At the transition-state theory on optB88-vdW//r2SCAN+rVV10 level, the reaction Mo(PhEt)2 → MoC8H10(H)* + C8H10* (addition of the surface's O-H to its PhEt ligand and its Mo, with what it took from the surface in brackets, in which further bonds part too; Mo(PhEt)2 = bis(ethylbenzene)molybdenum) on TiN(111) capped by 1 ML O in the next-layer N positions, with one in three O bearing H (1.62 nm² surface unit cell, gas-phase pressure of 10 Pa) (remark: r2SCAN+rVV10 missed its lab check on sticking probabilities) shows an Arrhenius Ea of the reaction from the adsorbed state at 250 °C of 1.85 eV, a decadic logarithm of the rate coefficient in s⁻¹ for reaction out of the adsorbed state at 250 °C of -4.4, a log10 of the rate constant of the reverse reaction in s⁻¹ at 250 °C of -7.2 and a log10 of the reactive sticking probability at 250 °C of -9.6.

At the transition-state theory on optB88-vdW//r2SCAN+rVV10 level, the reaction O-H* + Ru(tmm)(CO)3 → O-Ru(CO)3(tmm·H)* (Ru(tmm)(CO)3 = tricarbonyl(trimethylenemethane)ruthenium) on α-cristobalite SiO2(101) with 4.9 single silanols per nm² (1.63 nm² cell, gas at 10 Pa) (remark: r2SCAN+rVV10 missed its lab check on sticking probabilities; the saddle may be that of another motion) shows an Arrhenius Ea of the reaction from the adsorbed state at 250 °C of 1.01 eV, a decadic logarithm of the rate coefficient in s⁻¹ for reaction out of the adsorbed state at 250 °C of 1.9, a log10 of the rate constant of the reverse reaction in s⁻¹ at 250 °C of 1.9 and a log10 of the forward rate per site in s⁻¹ at 250 °C, ignoring the reverse reaction of -5.0.

At the transition-state theory on rev-vdW-DF2//r2SCAN+rVV10 level, the reaction O-H* + Ru(EtCp)2 → O-Ru(EtCp)* + EtCpH (Ru(EtCp)2 = bis(ethylcyclopentadienyl)ruthenium) at a full inhibitor layer of acetylacetone (enol) (bound by Hacac + OH* → C5H7O2* + H2O; 2.5 per nm²) on non-crystalline RuO2 skin on Ru(0001) carrying 3.8 OH groups per nm² (native oxide of ruthenium, modelled) (1.57 nm² surface unit cell, gas-phase pressure of 10 Pa) (remark: not checked against measurements; its electronic state is in doubt; one patch of a glass that a learned potential made; with estimated vibrations) shows an Arrhenius Ea of the reaction from the adsorbed state at 250 °C of 3.50 eV, a decadic logarithm of the rate coefficient in s⁻¹ for reaction out of the adsorbed state at 250 °C of -21.1, a log10 of the rate constant of the reverse reaction in s⁻¹ at 250 °C of 8.5 and a log10 of the reactive sticking probability at 250 °C of -29.4.

At the transition-state theory on r2SCAN+rVV10 level, MoO2Cl2 adsorbed on a full inhibitor layer of ethanol (bound by EtOH + OH* → C2H5O* + H2O; 3.4 per nm²), less one molecule per cell, on amorphous MoO3 with 4.1 × 10¹⁴ OH/cm² (model of Mo native oxide) (slab cell with a surface area of 1.46 nm²) (remark: not checked against measurements; one patch of a glass that a learned potential made; with estimated vibrations) shows an activation energy for molecular desorption from the Arrhenius equation at 400 °C of 0.84 eV, a log10 of the frequency factor for molecular desorption in s⁻¹ at 400 °C of 18.1, a log10 of the molecular desorption rate constant in s⁻¹ at 250 °C of 10.0, a log10 of the molecular desorption rate constant in s⁻¹ at 400 °C of 11.8 and a log10 of the molecular desorption rate constant in s⁻¹ at 550 °C of 13.0.

At the rev-vdW-DF2//r2SCAN+rVV10 level, MoO2Cl2 adsorbed on a full inhibitor layer of aniline (bound by aniline + NH2* → C6H6N* + NH3; 3.8 per nm²) on amino-functionalized HfO2(001) (monoclinic phase, μ-NH2 coverage 3.8/nm², μ-OH coverage 3.8/nm²) (slab cell with a surface area of 1.06 nm²) (remark: not checked against measurements; the slab has a lower form) shows an energy change on adsorption of the intact molecule (negative if bound) of -0.41 eV.

According to optB88-vdW//r2SCAN+rVV10, the reaction Ta(NMe2)5 → Ta(NMe2)4* + NMe2* (Ta(NMe2)5 = pentakis(dimethylamido)tantalum) at a full inhibitor layer of acetic acid (bound by AcOH → C2H3O2* + ½ H2; 5.2 per nm²) on distorted cubic TaN(100), bare (slab cell with a surface area of 1.54 nm²) (remark: not checked against measurements; from a constrained structure, not a true saddle; its electronic state is in doubt; the ideal slab's distortion is peculiar to this cell) has a transition-state energy relative to the separated reactants of 3.44 eV, a reaction barrier from the adsorbed state of 4.21 eV and a ΔETS = ETS(with inhibitor) − ETS(without inhibitor), best site on each surface of 5.79 eV.

According to transition-state theory on optB88-vdW//r2SCAN+rVV10, the reaction MoO2Cl2 → MoOCl2* + O* at a full inhibitor layer of (dimethylamino)dimethyl(octyl)silane (bound by SiMe2(nOct)(NMe2) → SiC12H28N* + ½ H2; 2.6 per nm²) on bare (110) face of molybdenum (1.54 nm² surface unit cell, gas-phase pressure of 10 Pa) (remark: not checked against measurements; from a constrained structure, not a true saddle; other bonds change too; the top may be a constrained point on the way into the layer; with estimated vibrations) has a log10 of the rate constant of the reverse reaction in s⁻¹ at 400 °C of -8.0.

At the rev-vdW-DF2//r2SCAN+rVV10 level, bis(acetylacetonato)dicarbonylruthenium adsorbed on a-TiO2 (4.1 OH/nm²) (slab cell with a surface area of 1.46 nm²) (remark: not checked against measurements; a lower, reacted state exists; one patch of a glass that a learned potential made) shows an energy change on adsorption of the intact molecule (negative if bound) of -1.04 eV.

According to transition-state theory on optB88-vdW//r2SCAN+rVV10, the reaction HfCl4 → HfCl3* + Cl* at a full inhibitor layer of aniline (bound by aniline → aniline*; 0.9 per nm²) on amorphous Al2O3 with a surface F density of 7.2 nm⁻² (1.11 nm² surface unit cell, gas-phase pressure of 10 Pa) (remark: not checked against measurements; one patch of a glass that a learned potential made; the slab has a lower form; with estimated vibrations) has a decadic logarithm of the rate coefficient in s⁻¹ for reaction out of the adsorbed state at 250 °C of 10.8.

At the transition-state theory on HSE06-D3(BJ)//r2SCAN+rVV10 level, H2 adsorbed on a full inhibitor layer of 3-hexyne (bound by hexyne + H* → C6H11*; 2.7 per nm²) on amorphous WO3 with 4.1 OH per nm² (a model of tungsten's native oxide) (1.46 nm² cell, gas at 10 Pa) (remark: r2SCAN+rVV10 missed its lab check on layers' densities and losses; one patch of a glass that a learned potential made) shows a base-10 logarithm of the equilibrium fractional coverage of the intact adsorbate at 250 °C, without reactions of -8.7.

According to rev-vdW-DF2//r2SCAN+rVV10, (cyclopentadienyl)tris(dimethylamido)hafnium adsorbed on a full inhibitor layer of butyltrihydroxysilane (bound by Si(nBu)(OH)3 → SiC4H11O3* + ½ H2; 5.1 per nm²) on bare Ru(0001) (1.57 nm² cell) (remark: not checked against measurements) has an energy change on adsorption of the intact molecule (negative if bound) of -0.64 eV.

At the rev-vdW-DF2//r2SCAN+rVV10 level, the reaction O-[C3H9Si]* + Ru(EtCp)2 → O-Ru(EtCp)* + [C3H9Si]EtCp (Ru(EtCp)2 = bis(ethylcyclopentadienyl)ruthenium) at a full inhibitor layer of (dimethylamino)trimethylsilane (bound by SiMe3(NMe2) + H* → SiC3H9* + C2H7N; 3.3 per nm²) on Si0.5Ge0.5(100), with OH on each dimer's Si and H on its Ge, on alternate sides of the row (1.22 nm² cell) (remark: not checked against measurements; from a constrained structure, not a true saddle; one random arrangement of the alloy) shows a transition-state energy relative to the separated reactants of 6.05 eV and a reaction barrier from the adsorbed state of 6.54 eV.

At the optB88-vdW//r2SCAN+rVV10 level, the reaction Hf(NMe2)4 → C8H23HfN4* + H* (by C-H scission, on the surface's metal atoms; Hf(NMe2)4 = tetrakis(dimethylamido)hafnium) on bare tetragonal W2N(001), of the β-Mo2N type (1.46 nm² cell) (remark: not checked against measurements; its electronic state is in doubt; the slab has a lower form) shows an annealed-surface reaction energy, separated reactants to adsorbed products of -4.89 eV.

According to transition-state theory on optB88-vdW//r2SCAN+rVV10, the reaction HfCl4 → HfCl3* + Cl* at a full inhibitor layer of phenylphosphonic acid (bound by PhPO3H2 → PC6H6O3* + ½ H2; 4.7 per nm²) on bare Cu(111) (1.48 nm² cell, gas at 10 Pa) (remark: not checked against measurements; from a constrained structure, not a true saddle; the final products' energy is unknown; the inhibitors move aside, over an unknown barrier; the top may be a constrained point on the way into the layer; with estimated vibrations) has a log10 of the net rate per site in s⁻¹ at 150 °C, for this reaction in the absence of competing ones of -37.0, a log10 of the net rate per site in s⁻¹ at 250 °C, for this reaction in the absence of competing ones of -29.8 and a log10 of the net rate per site in s⁻¹ at 350 °C, for this reaction in the absence of competing ones of -24.9.

At the transition-state theory on r2SCAN+rVV10 level, the reaction Ru(dmbd)(CO)2* + H2 → RuH(CO)2(dmbd·H)* on hydroxylated monoclinic ZrO2(-111), with 4.5 bridging OH per nm², carrying the product of Ru(dmbd)(CO)3 → Ru(dmbd)(CO)2* + CO (1.33 nm² surface unit cell, gas-phase pressure of 10 Pa) (remark: not checked against measurements; an unconfirmed saddle; the product can fall back, so it assumes a further step that takes 1 s; with estimated vibrations) shows a log10 of the net rate per site in s⁻¹ at 150 °C, for this reaction in the absence of competing ones of -15.2, a log10 of the net rate per site in s⁻¹ at 250 °C, for this reaction in the absence of competing ones of -14.3, a log10 of the net rate per site in s⁻¹ at 350 °C, for this reaction in the absence of competing ones of -13.6 and a log10 of the net rate per site in s⁻¹ at 450 °C, for this reaction in the absence of competing ones of -13.2.

At the rev-vdW-DF2//r2SCAN+rVV10 level, the reaction Ta(NMe2)5 → Ta(NMe2)4* + NMe2* (Ta(NMe2)5 = pentakis(dimethylamido)tantalum) at a full inhibitor layer of butanethiol (bound by BuSH → C4H9S* + ½ H2; 6.1 per nm²) on bare (110) face of tungsten (slab cell with a surface area of 1.48 nm²) (remark: not checked against measurements; a surface atom is drawn up, over an unknown barrier; from a constrained structure, not a true saddle; its electronic state is in doubt) shows a transition-state energy relative to the separated reactants of 10.46 eV, a reaction barrier from the adsorbed state of 10.93 eV and a ΔETS = ETS(with inhibitor) − ETS(without inhibitor), best site on each surface of 12.49 eV.

According to transition-state theory on r2SCAN+rVV10, the reaction Mo(PhEt)2 → Mo(PhEt)* + PhEt (Mo(PhEt)2 = bis(ethylbenzene)molybdenum) on a-Si3N4 (F: 4.3 nm⁻², NH: 4.3 nm⁻²) (1.16 nm² surface unit cell, gas-phase pressure of 10 Pa) (remark: this method missed its lab check on sticking probabilities; a lower path may exist; a structure isn't fully relaxed; an upper limit; crowded by its periodic images; from a constrained structure, not a true saddle; its edge-sharing tetrahedra may be unusually reactive; one patch of a glass that a learned potential made; the slab has a lower form; with estimated vibrations) has a log10 of the net rate per site in s⁻¹ at 150 °C, for this reaction in the absence of competing ones of -16.7, a log10 of the net rate per site in s⁻¹ at 250 °C, for this reaction in the absence of competing ones of -14.1, a log10 of the net rate per site in s⁻¹ at 350 °C, for this reaction in the absence of competing ones of -12.2 and a log10 of the net rate per site in s⁻¹ at 450 °C, for this reaction in the absence of competing ones of -10.9.

At the rev-vdW-DF2//r2SCAN+rVV10 level, the reaction Ru(EtCp)2 → Ru(EtCp)* + EtCp* (Ru(EtCp)2 = bis(ethylcyclopentadienyl)ruthenium) on bare (111) face of rhodium (slab cell with a surface area of 0.99 nm²) (remark: not checked against measurements; its electronic state is in doubt; r2SCAN+rVV10's magnetism here may be an artefact) shows an annealed-surface reaction energy, separated reactants to adsorbed products of -2.96 eV.

At the transition-state theory on optB88-vdW//r2SCAN+rVV10 level, the reaction C6H9* + H2O → hexyne + OH* at a full inhibitor layer of 3-hexyne (bound by hexyne → C6H9* + H*; 2.6 per nm²) on bare C54-TiSi2(001) (1.57 nm² cell, gas at 10 Pa) (remark: r2SCAN+rVV10 missed its lab check on layers' densities and losses; the slab has a lower form; with estimated vibrations) shows a log10 of the net rate per site in s⁻¹ at 150 °C, for this reaction in the absence of competing ones of -5.3, a log10 of the net rate per site in s⁻¹ at 250 °C, for this reaction in the absence of competing ones of -1.4, a log10 of the net rate per site in s⁻¹ at 350 °C, for this reaction in the absence of competing ones of 0.0 and a log10 of the net rate per site in s⁻¹ at 450 °C, for this reaction in the absence of competing ones of 0.4.

At the rev-vdW-DF2//r2SCAN+rVV10 level, the reaction Ru(tmm)(CO)3 → C7H5O3Ru* + H* (by C-H scission, and then H2O leaves to the gas; Ru(tmm)(CO)3 = tricarbonyl(trimethylenemethane)ruthenium) at a full inhibitor layer of butylphosphonic acid (bound by BuPO3H2 → PC4H10O3* + H*; 2.8 per nm²), less one molecule per cell, on wurtzite CoO(0001) with 5.7 bridging OH per nm² (a model of native cobalt oxide) (slab cell with a surface area of 1.40 nm²) (remark: not checked against measurements; from a constrained structure, not a true saddle; the highest top is that of the by-product's leaving; the true top may be higher; this method nearly closes the oxide's gap) shows a transition-state energy relative to the separated reactants of 1.17 eV, a reaction barrier from the adsorbed state of 2.00 eV and an energy of an earlier top, at which the bonds change (relative to the separated reactants) of 0.52 eV.